First-principles data

SnZnCaF₆ in P312 was studied in r²SCAN, where its electrons per atom (filled shells, Zn 3d) equals 10, its band centre from the valence band top (filled shells, Zn 3d) equals -4.47 eV, its electrons per atom (filled shells, Sn 5s) equals 1.9, its band centre from the valence band top (filled shells, Sn 5s) equals -3.24 eV, its electrons per atom (filled shells, Sn 5p) equals 0.6 and its band centre from the valence band top (filled shells, Sn 5p) equals -4.62 eV. Within HSE, UScAgSe₄ in Imma is found to have a calculated least direct gap of 1.75 eV.